Computed values

FePt5 intermetallic in P-62m, no. 189, (10-10) slab, 8.2 Å film; DFT-LDA; mean density of states in a window of roughly ±0.2 eV centred on EF 1.490 states/eV per atom; near-EF spin polarization 3.63 %; maximum site-projected spin moment 3.079 Bohr magnetons
Ti2W intermetallic in I4/mmm, no. 139, (110) slab, 11.3 Å film; r2SCAN+SOC; mean density of states in a window of roughly ±0.2 eV centred on EF 1.569 states/eV per atom
CuHgO2 in C2/m; DFT (PBEsol); mean density of states in a window of roughly ±0.2 eV centred on EF 0.361 states/eV per atom; mean magnitude of the group velocity on the Fermi surface 3.032 10⁵ m/s; near-EF spin polarization -25.60 %; maximum site-projected spin moment 0.233 Bohr magnetons
Ag2Cu4Al intermetallic in R3m, no. 160, (11-20) slab, 5.5 Å film; r2SCAN meta-GGA (remark: doubtful); mean density of states in a window of roughly ±0.2 eV centred on EF 0.367 states/eV per atom